{"compound": "MgTa2Mn", "space_group": "P4/nmm", "method": "r2SCAN", "remark": "the magnetic order is undecided", "largest atomic moment [μB]": 3.30, "magnetisation [T]": 0.05, "size of the spin polarisation at Fermi level [%]": 3}
{"compound": "Mn2ZnAl", "space_group": "No. 225", "method": "r2SCAN", "largest atomic moment [μB]": 3.53, "magnetisation [T]": 1.43, "size of the spin polarisation at Fermi level [%]": 39, "lead of parallel spins over the best other order [meV per magnetic atom]": 11.8}
{"compound": "Co3Al2B2", "space_group": "No. 65", "method": "r2SCAN", "largest atomic moment [μB]": 0.84, "magnetisation [T]": 0.39, "size of the spin polarisation at Fermi level [%]": 5, "lead of parallel spins over the best other order [meV per magnetic atom]": 22}
{"compound": "Fe2MoO6", "space_group": "No. 160", "method": "HSE06", "largest atomic moment [μB]": 3.88, "magnetisation [T]": 0.00, "lead of parallel spins over the best other order [meV per magnetic atom]": -184}
{"compound": "ZrNb2O5", "space_group": "P-1", "method": "r2SCAN", "largest atomic moment [μB]": 0.38, "magnetisation [T]": 0.00, "lead of parallel spins over the best other order [meV per magnetic atom]": -3}
{"compound": "LiTi2Te4", "space_group": "No. 166", "method": "r2SCAN+rVV10", "remark": "the magnetic order is undecided", "largest atomic moment [μB]": 0.66, "magnetisation [T]": 0.06, "size of the spin polarisation at Fermi level [%]": 99, "lead of parallel spins over the best other order [meV per magnetic atom]": 4}
{"compound": "Co2Pd7Te6", "space_group": "No. 5", "method": "r2SCAN", "largest atomic moment [μB]": 1.73, "lead of parallel spins over the best other order [meV per magnetic atom]": -11}
{"compound": "MgScHfTiO6", "space_group": "No. 146", "method": "r2SCAN", "largest atomic moment [μB]": 0.62, "magnetisation [T]": 0.00, "lead of parallel spins over the best other order [meV per magnetic atom]": -3}
{"compound": "Sm2Zr3Ge4", "space_group": "No. 14", "method": "r2SCAN", "remark": "4f moments left out; the magnetic order is undecided", "largest atomic moment [μB]": 0.07, "magnetisation [T]": 0.01, "size of the spin polarisation at Fermi level [%]": 5}
{"compound": "SrMnVO5", "space_group": "No. 15", "method": "r2SCAN+U", "largest atomic moment [μB]": 3.19, "magnetisation [T]": 0.00, "lead of parallel spins over the best other order [meV per magnetic atom]": -2}
{"compound": "K2Sr6CrTi4Os3O24", "space_group": "No. 166", "method": "r2SCAN+U", "largest atomic moment [μB]": 2.24, "magnetisation [T]": 0.15, "lead of parallel spins over the best other order [meV per magnetic atom]": -181}
{"compound": "Rb3BaNi2Ir2O12", "space_group": "R3m", "method": "r2SCAN", "remark": "the magnetic order is undecided", "largest atomic moment [μB]": 1.78, "magnetisation [T]": 0.30, "size of the spin polarisation at Fermi level [%]": 100, "lead of parallel spins over the best other order [meV per magnetic atom]": 2}
{"compound": "Sc6MnNi", "space_group": "No. 44", "method": "r2SCAN", "largest atomic moment [μB]": 4.01, "magnetisation [T]": 0.18, "size of the spin polarisation at Fermi level [%]": 13}
{"compound": "perovskite GdMnO3", "method": "r2SCAN+U", "largest atomic moment [μB]": 6.85, "magnetisation [T]": 0.60, "lead of parallel spins over the best other order [meV per magnetic atom]": -11}
{"compound": "Cu2CrO5", "space_group": "No. 15", "method": "r2SCAN", "largest atomic moment [μB]": 0.57, "magnetisation [T]": 0.00, "lead of parallel spins over the best other order [meV per magnetic atom]": -49}
{"compound": "Zn8Fe2O11", "space_group": "P2", "method": "r2SCAN+U", "largest atomic moment [μB]": 3.79, "magnetisation [T]": 0.00, "lead of parallel spins over the best other order [meV per magnetic atom]": -232}
{"compound": "YFeSc2O6", "space_group": "No. 62", "method": "r2SCAN+U", "remark": "the magnetic order is undecided", "largest atomic moment [μB]": 3.72, "magnetisation [T]": 0.00, "lead of parallel spins over the best other order [meV per magnetic atom]": -0.3}
{"compound": "TiCr2In", "space_group": "No. 129", "method": "r2SCAN", "largest atomic moment [μB]": 2.54, "magnetisation [T]": 0.00, "size of the spin polarisation at Fermi level [%]": 0.00}
{"compound": "Fe2CoCu", "space_group": "No. 225", "method": "r2SCAN", "largest atomic moment [μB]": 3.06, "magnetisation [T]": 1.94, "size of the spin polarisation at Fermi level [%]": 45, "lead of parallel spins over the best other order [meV per magnetic atom]": 159}
{"compound": "TiGeRuO6", "space_group": "No. 14", "method": "r2SCAN", "largest atomic moment [μB]": 1.02, "magnetisation [T]": 0.00, "lead of parallel spins over the best other order [meV per magnetic atom]": -113}
{"compound": "Ba2PaVO6", "space_group": "Fm-3m", "method": "HSE06", "largest atomic moment [μB]": 1.52, "magnetisation [T]": 0.00, "lead of parallel spins over the best other order [meV per magnetic atom]": -10}
{"compound": "Cr3TeSe2", "space_group": "No. 194", "method": "r2SCAN+rVV10", "largest atomic moment [μB]": 3.78, "magnetisation [T]": 1.15, "size of the spin polarisation at Fermi level [%]": 100, "lead of parallel spins over the best other order [meV per magnetic atom]": 12}
{"compound": "Fe2W2O9", "space_group": "No. 11", "method": "r2SCAN", "largest atomic moment [μB]": 3.69, "magnetisation [T]": 0.00, "lead of parallel spins over the best other order [meV per magnetic atom]": -83}
{"compound": "CrRh3O6", "space_group": "No. 13", "method": "r2SCAN+U", "largest atomic moment [μB]": 2.43, "magnetisation [T]": 0.00, "lead of parallel spins over the best other order [meV per magnetic atom]": -17}